r2SCAN run on BaIrTeO6 (P312) finished: principal EFG component V_zz at the Ir site = -31.0 ×10²¹ V/m², electric field gradient asymmetry η at the iridium nucleus = 0.44
PBE0 run on beta-Ga2O3, Ge atom occupying a Ga lattice site adjacent to an O vacancy defect finished: (+/-) CTL above the VBM = 4.56 eV
HSE06 + spin-orbit coupling run on α-SnS finished: thermopower S (undoped, c direction, 300 K) = -867 μV/K
r2SCAN + spin-orbit coupling run on Ni6IrPd (P4/mmm) finished: magnetocrystalline anisotropy constant = 5.15 MJ/m³, anisotropy energy E_ani = 0.43 meV per magnetic atom, magnetic anisotropy field H_K = 17 T, magnetic hardness parameter κ = 3.25, BH_max limit = 122 kJ/m³
r2SCAN run on Mg6Rh5Au (Cmmm), 197Au Mössbauer spectrum finished: Au Mössbauer ΔE_Q = -0.32 mm/s, principal EFG component V_zz at the Au site = -2.82 ×10²¹ V/m², electric field gradient asymmetry η at the gold nucleus = 0.69
r2SCAN + spin-orbit coupling run on Fe6Zn2C (P4/mmm) finished: orbital moment per Zn atom (M ∥ c) = -0.002 μ_B, m_orb(Zn) for M ∥ a = -0.002 μ_B
r2SCAN + spin-orbit coupling run on Ba(BF4)(PF6) (P-62m), electrons finished: absolute Seebeck coefficient S(T = 600 K) at doping level N = 1e+21 cm⁻³ = -21 μV/K
r2SCAN run on Eu3S4 (I-43d) finished: plasma energy = 0.71 eV, root-mean-square Fermi velocity = 0.55 ×10⁵ m/s, figure of merit ρ_0λ = 59.9 ×10⁻¹⁶ Ω m²
r2SCAN with HSE06 band edges run on BiSnSbO6 (P312), Nb atom occupying a Sn lattice site, in the growth regime where the defect forms most readily (remark: further charges may be stable) finished: defect formation energy ΔH_D,q (q = +1, E_F = E_V) = -1.55 eV, defect formation energy ΔH_D,q (q = 0, E_F = E_V) = 1.02 eV, defect formation energy ΔH_D,q (q = -1, E_F = E_V) = 4.18 eV
HSE06 run on Na2Cu4S3 (C2/m), H at an interstitial site finished: (+/-) CTL above the VBM = 0.19 eV, (+/-) CTL below the CBM = 0.59 eV
r2SCAN run on CdIrF6 (R-3) finished: principal EFG component V_zz at the Ir site = 45.8 ×10²¹ V/m², electric field gradient asymmetry η at the iridium nucleus = 0.00, absolute value of the nuclear quadrupole coupling constant of iridium = 903 MHz, highest Ir NQR frequency = 452 MHz
r2SCAN run on Ac2HgOsO8 (C2/m) finished: principal EFG component V_zz at the Hg site = -73.3 ×10²¹ V/m², electric field gradient asymmetry η at the mercury nucleus = 0.11, absolute value of the nuclear quadrupole coupling constant of mercury = 686 MHz, highest Hg NQR frequency = 344 MHz
r2SCAN run on La3Mg2Au2Si4 (Immm) finished: principal EFG component V_zz at the Au site = 29.4 ×10²¹ V/m², electric field gradient asymmetry η at the gold nucleus = 0.31
r2SCAN + spin-orbit coupling run on SrY2Si3O10 (P-1), conduction-band electrons finished: absolute Seebeck coefficient S(T = 300 K) at doping level N = 1e+21 cm⁻³ = 8 μV/K
HSE06 run on glassy Si2N2O, Ag atom occupying a Si site, mean across sites (remark: this method failed its lab check in oxides; a learned potential made the glass) finished: (-/2-) CTL above the VBM = 2.67 eV, (-/2-) CTL below the CBM = 2.02 eV
r2SCAN run on Ta3Nb2Pt (P4/mmm) finished: principal EFG component V_zz at the Pt site = -24.6 ×10²¹ V/m², electric field gradient asymmetry η at the platinum nucleus = 0.00